Simulation summary

HgMgSe₂ [P3m1]; DFT-PBE; bulk modulus K 44 GPa
WSiGe [P3₂12], under uniaxial strain of +0.75% in the [0001] direction; DFT-PBEsol (remark: without LO-TO splitting); maximum zone-center phonon frequency (no LO-TO splitting) 351 cm⁻¹
CoFeBaAs₂ [I4̄m2], biaxially strained by -1.2% in the (100) plane; MACE-MPA-0 (machine-learned potential); total energy per atom referenced to zero strain 2.583 meV per atom; average in-plane normal stress (+ tensile, − compressive) -1.775 GPa
Ru₂WTi [P4/mmm], biaxially strained by -3% in the (001) plane; MACE-MPA-0 (machine-learned potential); volume 14.0 Å3/atom
GaSc₂N₃ [Immm]; DFT-HSE06; calculated lowest direct band-gap energy E_dir 2.854 eV
Mg₃S₂Se [P3̄m1], (112̄0)-plane biaxial strain: +2%, cell clamped out of plane; DFT (LDA) (remark: without LO-TO splitting); maximum zone-center phonon frequency (no LO-TO splitting) 358 cm⁻¹
LiKTe₂ [P6₃/mmc]; DFT-PBEsol (remark: without LO-TO splitting); maximum zone-center phonon frequency (no LO-TO splitting) 195 cm⁻¹
Al₂CoPt [Fm3̄m]; DFT (LDA); volume 12.6 Å3/atom
Co₆MgSi₄Ge₂ [P3m1], biaxially strained by -2% in the (0001) plane; optB86b-vdW; density of states within about 0.4 eV of the Fermi energy 0.512 states/eV per atom
TiHf₃O₈ [Cmmm]; SCAN; calculated lowest direct band-gap energy E_dir 2.099 eV
Sn₂Cu₃Ag₃ [Pm]; DFT-PBE; density of states within about 0.2 eV of the Fermi energy 0.292 states/eV per atom
AlGaInP₃ [P3m1]; GFN1-xTB (tight binding); bulk modulus K 71 GPa